| Crystal | Symmetry | Theory | Mean nearest-neighbour distance of O [Å] | Mean nearest-neighbour distance of S [Å] |
|---|---|---|---|---|
| Ba6Ni2S3O5 | #5 | DFT (PBEsol) | 1.824 | 2.743 |
| Ba2IrCuS5O | #8 | DFT (PBEsol) | 1.850 | 2.252 |